Computed values

formula & space group & case & functional & remark & ¹¹⁵In isotropic hyperfine constant [MHz] & ¹¹⁵In dipolar hyperfine coupling T (A∥ = A_iso + 2T) [MHz] \\
\hline
bixbyite In2O3 & Ia-3 & Y on In's site, charge +1, spin 1/2, on the In site with 6 O at a mean 2.19 Å, about C2 symmetry, nucleus: In with 6 O at 2.12 to 2.26 Å, 2.26 Å from the atom with the most spin, mean of 2 alike & PBEsol on HSE06 geometries & the isotropic part lacks core polarization & -44.8 & -1.11 \\
ZnGaInO4 & P2/m, monoclinic & Ga_Zn–V_In pair, Ga and Zn ordered in rows, charge -1, spin 1/2, on the In site with 6 O at a mean 2.19 Å, about Cs symmetry, nucleus: In with 6 O at 2.10 to 2.27 Å, 2.22 Å from the atom with the most spin, mean of 2 alike & DD-PBE0 on HSE06 geometries & the isotropic part lacks core polarization & -77.1 & -2.11 \\